Simulation summary

Within r2SCAN+rVV10, ScRb₃Cl₆ (Fm3̄m) is found to have a formation energy of -2.4 eV atom⁻¹.
Within r2SCAN+D4, GaTe₂S₄Cl₃ (P1̄) is found to have a formation energy of -0.5 eV atom⁻¹.
Ra3Pr4O9 (R3) was studied in DFT-r2SCAN, where its formation energy equals -3.2 eV atom⁻¹.
Within r2SCAN+D4, (C₂H₃N)₂(I₂) (C2/m) is found to have a formation energy of 0.0 eV atom⁻¹.
Within DFT-HSE06, tetragonal TiPbO₃ (P4mm) is found to have a formation energy of -2.4 eV atom⁻¹. Experimentally, it has a formation enthalpy of -1198.7 kJ/mol (macedonite, 298.15 K).
Within DFT-r2SCAN, PdKI₃ (P2/m) is found to have a formation energy of -0.8 eV atom⁻¹.
Within r2SCAN+rVV10, LiAl(CO3)2 (C2/c) is found to have a formation energy of -2.1 eV atom⁻¹.
Fe₃O₁₀S₂ (P1̄) was studied in DFT-r2SCAN, where its formation energy equals -1.5 eV atom⁻¹.
NiSeS (Pca2₁) was studied in r2SCAN+rVV10, where its formation energy equals -0.3 eV atom⁻¹.
Within DFT-r2SCAN, W9In (P4/mmm) is found to have a formation energy of 0.2 eV atom⁻¹.
HgPbCs₂Cl₆ (C2/m) was studied in r2SCAN+rVV10, where its formation energy equals -1.6 eV atom⁻¹.
Within r2SCAN+rVV10, MoK₂Br₄F₂ (I4/mmm) is found to have a formation energy of -1.8 eV atom⁻¹.
Within PBE+U, VCrMnO₅ (C2/c) is found to have a formation energy of -2.3 eV atom⁻¹.
Within DFT-r2SCAN, ZnLu₂GeO₆ (P2₁/c) is found to have a formation energy of -2.8 eV atom⁻¹.
V3RhB4 (Pmmm) was studied in DFT-PBE, where its formation energy equals -0.7 eV atom⁻¹.
Within DFT-PBE, Sb₈Te₃ (R3̄m) is found to have a formation energy of -0.1 eV atom⁻¹.
Cs₈I₇ (Fm3̄m) was studied in DFT-r2SCAN, where its formation energy equals -1.6 eV atom⁻¹.
Within r2SCAN+U+rVV10, CrK₃I₃Cl₂ (C2/c) is found to have a formation energy of -1.5 eV atom⁻¹.
Within r2SCAN+D4, LaO₃H₃ (P1) is found to have a formation energy of -2.0 eV atom⁻¹. When LaO3H3 (P63/m) is measured, the formation enthalpy is -1410 kJ/mol (298.15 K).
KTl2PdCl5 (Imm2) was studied in r2SCAN+rVV10, where its formation energy equals -1.3 eV atom⁻¹.
YCa₂AgSe₄ (Cmmm) was studied in DFT-r2SCAN, where its formation energy equals -1.9 eV atom⁻¹.
Mn₄TlAsS₃ (Amm2) was studied in DFT-r2SCAN, where its formation energy equals -0.8 eV atom⁻¹.
Within r2SCAN+rVV10, AuCuI₂ (C2/m) is found to have a formation energy of -0.1 eV atom⁻¹.
TiLi₂Cs₂S₄ (C222) was studied in r2SCANh, where its formation energy equals -1.6 eV atom⁻¹.